r²SCAN run on Y2NiGa (space group #11) finished: mean Bader charge (Y) = 1.51 e, mean Bader charge (Ni) = -1.59 e, mean Bader charge (Ga) = -1.43 e
HSE06 run on Mn3GeO4 (space group #31) finished: sizes of the largest moments within atomic spheres (Mn) = 3.88 μB